DFT results

cubic Cu7Sn (Fm-3m) by r2SCAN-L → mean density of states in a window of roughly ±0.2 eV centred on E_F 0.292 states/eV per atom
rhombohedral BiNiO3 (bismuth nickel oxide) (R-3c) by LDA+SOC → mean density of states in a window of roughly ±0.2 eV centred on E_F 0.445 states/eV per atom
orthorhombic TaRh5 (Cmmm) by LDA → mean density of states in a window of roughly ±0.2 eV centred on E_F 0.828 states/eV per atom
orthorhombic Mo2PtCo5 (Amm2) by PBEsol → mean density of states in a window of roughly ±0.2 eV centred on E_F 0.911 states/eV per atom, electron spin polarization in an energy window around E_F -9.08 %, largest local magnetic moment (spin contribution) 0.449 Bohr magnetons